Simulation summary

BaFe2Se4 (space group I4/m) was studied in GGA-PBEsol (remark: not the ground state; doubtful), where its cell volume per atom equals 22 A^3/atom. Within WC, Rh substituting for Al in RuAl2 (space group I4/mmm) (1 in 18) (remark: doubtful: it includes the strain energy of another functional's geometry) is found to have a substitutional energy of 0.6 eV. Within LDA, a (010)-oriented orthorhombic ordered Sn0.25Ge0.75 surface (space group Pmm2, no. 25) (H-terminated 13.7 Å slab) (remark: doubtful: it includes the strain energy of another functional's geometry) is found to have a surface energy referenced to the bulk and molecular H2 of 0.207 J/m^2. A neutral Br vacancy defect (site 1 of 3) in orthorhombic ZrIBr2 (space group Amm2, no. 38) (32 atoms/cell) was studied in rVV10, where its electronic density of states near the Fermi level (within about 0.4 eV) equals 0.695 states/eV per atom. A Pb-for-Bi substitution in tetragonal YNiBi (space group I-4m2, no. 119) (+2% (001) epitaxial strain, dopant fraction 1/8) was studied in GGA-PBEsol, where its calculated ε(lowest unoccupied) − ε(highest occupied) equals 0.000 eV. Within LAK, rhombohedral HfTeH2 (space group R3m, no. 160) is found to have a calculated minimum direct band gap of 1.211 eV. Within r²SCAN, neutral At on the Cl site in tetragonal Cs2PbCl2At2 (space group I4/mmm, no. 139) (35 atoms per supercell, pure elements as reference) is found to have a defect formation enthalpy ΔHf of 1.3 eV. monoclinic In4Sn5 (space group C2/m, no. 12) was studied in r²SCAN, where its minimum distance between any two atoms equals 3.173 Å. Br substituting for Te (site 3 of 4) in W3MoSe4Te4 (space group Pm) (25% Br) was studied in r2SCAN+D3(BJ), where its lattice parameter along the a axis equals 6.052 Å, its cell parameter along the b axis equals 3.389 Å, its c lattice constant equals 13.73 Å, its average distance from the dopant site to its 3 nearest neighbors equals 2.609 Å and its relative variation of the volume per atom equals -2.414 %. Within HISS, tetragonal Nb5Mo (space group P4/mmm, no. 123) is found to have a calculated band gap Eg of 0.0 eV. orthorhombic Ca2AgN (space group Cmcm, no. 63) was studied in r²SCAN, where its cell volume per atom equals 20 A^3/atom. Within r²SCAN, a (010)-oriented monoclinic Rb2SrSn2Se4 surface (space group C2/m, no. 12) (4.2 Å thick layer) is found to have a surface energy σ of 0.3 J/m^2. Within HSEsol, a (11-20)-oriented rhombohedral InTeS2 surface (space group R-3m, no. 166) (5.7 Å thick layer) (remark: doubtful: it includes the strain energy of another functional's geometry) is found to have a surface energy σ of 0.4 J/m^2. orthorhombic Sc6Zn2Cd3Si (space group Amm2, no. 38) was studied in LDA, where its electronic density of states near the Fermi level (within about 0.4 eV) equals 0.814 states/eV per atom. Within PBEsol+DMFT, a substitutional Mn impurity in trigonal selenium (space group P3121, no. 152) (Mn doping level: 3.7%) is found to have a long-time d-shell moment in the paramagnet (maximum over sites) of 3.777 μ_B and an instantaneous d-shell moment (maximum over sites) of 3.946 μ_B. Within GGA-PBEsol, a Cr-for-Co substitution in full-Heusler MnCo2Ge (site fraction 1/16) (remark: doubtful) is found to have a lattice parameter along the a axis of 5.661 Å, an average distance from the dopant site to its 8 nearest neighbors of 2.469 Å and a relative variation of the volume per atom of 0.400 %.